First-principles data

compound  functional  remark  ΔE_ads (negative for stable adsorption) [eV]  energy of formation from W(s), HCl(g), H₂O(g) and H₂(g) [eV]
WO₂Cl/W(110)  optB88-vdW//rev-vdW-DF2  the same calculation in rev-vdW-DF2 missed its lab check  -5.27  -3.85